Computed values

compound & space group & case & functional & result \\
\hline
AlN & P6_3mc & ordered alloy with Y substituting for 1 of 6 Al atoms, hexagonal wurtzite, P31m-symmetric Al5YN6 cell with no net charge, shear deformation in the (10-10)[-12-10] system, otherwise stress-free & RPBE & true shear stress at a shear strain of 1.4% 1.22 GPa; true shear stress at a shear strain of 3.5% 3.01 GPa; true shear stress at a shear strain of 7% 5.86 GPa; true shear stress at a shear strain of 10.5% 8.42 GPa; true shear stress at a shear strain of 14% 10.6 GPa; true shear stress at a shear strain of 17.5% 12.2 GPa \\
Si & Fd-3m & ordered alloy with As substituting for 1 of 8 Si atoms, cell formula Si7As, SG P-43m, charge 0, shear plane (111), shear direction [11-2], other σij = 0 & r2SCAN & true shear stress at a shear strain of 42% 7.83 GPa; true shear stress at a shear strain of 45.5% 7.88 GPa; true shear stress at a shear strain of 49% 7.79 GPa; true shear stress at a shear strain of 52.5% 4.21 GPa \\